First-principles data

| formula | symmetry | case | theory | remark | result |
|---|---|---|---|---|---|
| bare (110) facet of InP | - | etch step *InCl2 + Cl2(g) → *InCl2-Cl + Cl (on 1 P), where Cl is shared with In (Cl2 splitting its Cl-Cl bond; once the site has reacted with 2 Cl2), 1.47 nm² supercell | HSE06-D3(BJ)//r2SCAN+rVV10 | not checked against measurements; the reference surface relaxed to a lower form | reaction energy with the separated reactants as the zero of energy -2.71 eV |
| alpha-Al2O3 | R-3c, no. 167 | oxygen vacancy neighboring an yttrium atom occupying an aluminum lattice site, spin state with total moment 1 μB for defect charge -1 and 0 μB for defect charge -2 | HISS + one-dimensional multiphonon theory with HSE06 coupling | the spin is unsure; a lower electronic state was found; such values missed their lab check badly, and real capture can be far faster | direct MPE electron capture cross section at 300 K (initial charge -1) 8.6e-19 cm² |
| α-quartz SiO2(0001) with 9.7 geminal silanols per nm², after adding 2.8 HF per nm² | - | one impact of a neutral 25 eV Ar atom, normal incidence, aimed 0.1 Å from the highest Si atom, on a line passing 1.57 Å from H 1.6 Å above the top and 1.78 Å from O 1.6 Å above the top, slab at 0 K | DFT (r2SCAN) | not checked against measurements; one trajectory, not a mean | lasting change in total energy on going from the undisturbed target and free incident particle to the relaxed target plus any departed particles at rest 1.22 eV |
| 4H-SiC | - | chlorine atom occupying a carbon lattice site neighboring a boron atom occupying a carbon lattice site, 4H polytype, charge state 0, first C site: 4 Si neighbours at 1.88–1.90 Å, second C site: 4 Si neighbours at 1.89 Å | DFT (r2SCAN) | such values missed their lab check; the frozen core may make Si's shifts 10 to 20% too large | initial-state Si 2p core-level shift ΔEB with respect to the perfect crystal for the atom at 1.4 Å from the defect centre 0.20 eV; initial-state Si 2p core-level shift ΔEB with respect to the perfect crystal for the atom at 2.3 Å from the defect centre 0.99 eV; initial-state Si 2p core-level shift (CLS) in binding energy vs. pristine bulk, mean over 2 atoms 2.5 Å from the defect centre -0.49 eV; initial-state Si 2p core-level binding-energy shift relative to the perfect crystal (single atom 3.3 Å from the defect center, lower value of the 2 inequivalent sites at that distance) -0.46 eV; initial-state chemical shift of the silicon 2p binding energy, referenced to the perfect lattice, for the atom with the higher value of 2 distinct kinds lying 3.3 Å from the centre of the defect 1.00 eV; initial-state Si 2p core-level shift ΔEB with respect to the perfect crystal for the atom at 3.7 Å from the defect centre -0.59 eV |
| In-Ga-O in the amorphous phase (In:Ga at. ratio 1:2) | - | O atom (neighbours Ga at 1.84 Å (which has 4 O), Ga at 1.88 Å (4 O), Ga at 2.00 Å (6 O)), sample 8, generated by quenching, no defect introduced | r2SCAN ΔSCF | not checked against measurements; a learned potential made the glass | O 1s core-level binding energy shift relative to the O average in the defect-free film 0.36 eV |
| AlH(CH3)2 adsorbed on Al-terminated θ-CuAl2(001) precovered with 2.2 Me-amd per nm² | - | 1.83 nm² cell, Me-amd: N,N'-dimethylacetamidinate | r2SCAN+rVV10//rev-vdW-DF2 | the same calculation in rev-vdW-DF2 missed its lab check on clean surfaces; the layer has a lower arrangement that the search missed; the clean surface's cell may differ in width | adsorption energy relative to that on the clean surface (positive = destabilized) -0.50 eV |
| diffusion of the pair of substitutional Cl and a vacancy on Si sites along the (101) twin boundary in MnP-type NiSi | - | - | DFT-PBEsol | not checked against measurements | E_seg relative to the same defect in bulk NiSi (negative = bound) -0.73 eV |
| polar orthorhombic (Pca21) ZrO2 with Eu on 12.5% of the cation sites and compensating vacancies on 3.12% of the O sites | - | no applied stress, one SQS realization with cell contents Zr28Eu4O62 | DFT (LDA) | a more distorted form of the stress-free polar phase is lower | average low-frequency dielectric constant at constant strain 35.1; κ along the long axis a (static, fixed strain) 21.0; static relative permittivity εr along the b axis at constant strain 27.5; static k value along the polar c axis at fixed strain 56.8 |
| wurtzite AlN | P63mc | Zn on Al's site next to a vacancy of Al, charge -1, spin 3/2, about Cs symmetry, nucleus: Al with 4 N at 1.86 to 1.89 Å, 5.02 Å from the atom with the most spin, mean of 2 alike | hybrid DFT (HSE06) | the isotropic part lacks core polarization | ²⁷Al Fermi contact coupling A_iso -9.20 MHz; ²⁷Al anisotropic hyperfine constant b (A∥ = a + 2b) 0.36 MHz |
| In-Zn-O in the amorphous phase (In:Zn at. ratio 2:1) | - | In atom (bonded to 6 O; 2.68 Å from the defect) at interstitial H (charge +1; as a hydroxyl; nearest metals Zn at 2.3 Å, In at 2.6 Å, In at 2.7 Å, In at 2.7 Å and In at 2.8 Å) | DFT (r2SCAN) | such values missed their lab check, which had only other elements; a learned potential made the glass; the structure isn't a minimum in HSE06 | C_Q (e²qQ/h) of ¹¹⁵In -157 MHz; EFG tensor asymmetry 0.58 |
| a-In–Ga–Zn–O with cation ratio In:Ga:Zn = 2:1:3 | - | Ga atom (bonded to 4 O; 3.63 Å from the defect) at an O vacancy (charge 0; the missing O was bonded to 2 In and 1 Zn; nearest metals In at 1.7 Å, In at 2.2 Å, Zn at 2.4 Å, In at 3.0 Å and In at 3.1 Å) | DFT (r2SCAN) | such values missed their lab check; a learned potential made the glass; the sign means little, as η is near 1 | ⁷¹Ga quadrupole coupling constant (C_Q) -15.3 MHz; EFG tensor asymmetry 0.90 |
| N_O + H near the interface of amorphous SiO2 on amorphous InGaZnO4 | - | 3.0 angstroms inside the InGaZnO4 (amorphous) from interface 1 | hybrid DFT (HSE06) | one site in one model; the passivant doesn't stay bonded at the defect; this method missed its lab check | Fermi-contact term A_iso for N-14, atom of highest spin density, q = +1 24.0 MHz |
| TiBr on the Al(CH3)-modified Al3Ti(110) slab (aluminum termination, initial Al(CH3) surface density 5.7 per nm²) | - | supercell area of 1.4 nm² | rev-vdW-DF2 | the layer rearranges into a lower form than its reference; the search may have missed a lower arrangement of the layer | net Bader charge of the adsorbate 0.30 e; work function change upon adsorption, ΔΦ 0.30 eV; highest adsorbate normal-mode frequency (harmonic approximation) 341 cm^-1 |
| O vacancy near the SiO2 interface on the polar faces of 4H-SiC (model 3) | - | 0.6 Å into the amorphous SiO2 from interface 2, the C face, (000-1), of 4H-SiC against SiO2, total charge 0, reaction: Si-C + H2O → Si-OH + H-C | RPBE + transition-state theory with a kT/h prefactor | one path at one site in one model; the bonds that change differ from those named; may include a change elsewhere in the stack; not checked against measurements | log10(kf/s⁻¹) with zero-point energy correction at 125 °C -24.8; log10(kf/s⁻¹) with zero-point energy correction at 400 °C -9.2; log10 kr (s⁻¹, ZPE-corrected, T = 125 °C) -26.5; log10 kr (s⁻¹, ZPE-corrected, T = 400 °C) -10.2 |
| In-Ga-O in the amorphous phase (In:Ga at. ratio 1:5) | - | O atom (bonded to 1 In and 2 Ga at 1.83 to 2.14 Å), sample 4, generated by quenching, no defect introduced | LAK on r2SCAN geometries | such values missed their lab check; a learned potential made the glass | ¹⁷O quadrupole coupling constant (C_Q) 3.65 MHz |
| bare ruthenium (0001) substrate | - | band of the skeletal bend at N bonded to two C, Ru and Ti (2 modes per cell) at the reacting site after the step Ti(NMe2)4 → Ti(NMe2)3* + NMe2*, 1.0 nm² surface cell | r2SCAN+rVV10 | such values missed their lab check in r2SCAN+rVV10; the product may have lower forms | minimum harmonic wavenumber among the band's modes 451 cm^-1; position of the band's highest-lying mode in the harmonic approximation 461 cm^-1 |